We ran r2SCAN+rVV10 on CrP₂S₆ (space group R3, no. 146) and found that its DOS(EF) is 0.65 per eV per atom. We ran r2SCAN meta-GGA on La7Pt4Au (space group Cm) and found that its DOS(EF) is 0.78 per eV per atom. When Co₄InGe₆ (space group I4̄2m, no. 121) is calculated with r2SCAN meta-GGA, the DOS(EF) is 0.46 per eV per atom. When Mg₅Pt₆In (space group Immm, no. 71) is calculated with r2SCAN meta-GGA, the DOS(EF) is 0.19 per eV per atom. We ran r2SCAN meta-GGA on ZrNb4Mo (space group C2/m) and found that its DOS(EF) is 1.19 per eV per atom. We ran r2SCAN meta-GGA on BaMgGa₂Sn₂ (space group P3̄m1, no. 164) and found that its DOS(EF) is 0.25 per eV per atom. When Hf₂Ni₆Ga (space group P3̄m1, no. 164) is calculated with r2SCAN meta-GGA, the DOS(EF) is 0.47 per eV per atom. We ran r2SCAN meta-GGA on Sc4AuPSe2 (space group P2/m) and found that its DOS(EF) is 0.55 per eV per atom. We ran r2SCAN+U on Ag₅V₁₂O₃₂ (space group Cm, no. 8) and found that its DOS(EF) is 0.058 per eV per atom. We ran r2SCAN meta-GGA on Sr₃Pd₂Al₉ (space group Immm, no. 71) and found that its DOS(EF) is 0.38 per eV per atom. We ran r2SCAN meta-GGA on Sr2MgZn7 (space group P-4m2) and found that its DOS(EF) is 0.51 per eV per atom. When YCu2Se3 (space group C2/m) is calculated with r2SCAN meta-GGA, the DOS(EF) is 0.63 per eV per atom.